Crystal	Symmetry	Theory	Remark	Energy of formation [eV/atom]
LaSc2Cu	P4mm	DFT-LDA	-	0.0
yttrium scandium gallium oxide (YSc₂GaO)	P4/mmm	r2SCAN meta-GGA	-	-1.6
Rh-Cu-Al compound Rh₂CuAl	P4/mmm	r2SCAN-L	doubtful: it includes the strain energy of another functional's geometry	-0.5
Y-Sc-Rh-Ni compound YScRhNi	F4̄3m	SevenNet-l3i5 (machine-learned potential)	-	-0.7
Ti2SnN	R3m	r2SCAN meta-GGA	-	-1.2
Y-Co-Ni-Pd compound Y₆Co₄NiPd	I4/mmm	optB86b-vdW	doubtful: it includes the strain energy of another functional's geometry	-0.3
titanium platinum silicide (TiPtSi)	P6₃mc	r2SCAN+rVV10	doubtful: it includes the strain energy of another functional's geometry	-1.0
WPt2Ni	I-4m2	DFT-LDA	-	-0.2
TiRhPtAl	I-4m2	RPA@r2SCAN	-	-1.0
Sc-Ta-Al compound ScTaAl₄	F4̄3m	DFT-LDA	doubtful: it includes the strain energy of another functional's geometry	-0.4
ScZn2	Cmmm	r2SCAN+D3(BJ)-ATM	-	-0.4
barium zinc germanide (BaZnGe)	P6₃/mmc	PET-MAD-S 1.6 (machine-learned potential)	-	-0.6